{"compound": "hydroxylated α-cristobalite SiO₂(101) (single silanols, 4.9 OH/nm²)", "system": "band of the C-C stretch of CH2 bonded to two C (mixed with the skeletal bend at CH2 bonded to two C; C-C stretch of CH2 bonded to C and N; one mode per cell) at the reacting site after the step O-H* + SiMe3(NC4H8) → O-SiMe2(NC4H8)* + CH4, 1.6 nm² cell", "method": "r2SCAN+rVV10", "remark": "the product may have lower forms", "mean bond length ⟨r⟩ of the stretching bonds [angstrom]": 1.546, "Cartesian IFC between the bonded atoms in the bond direction [eV/Å²]": 15.1, "share of the assigned vibration in the band [%]": 29}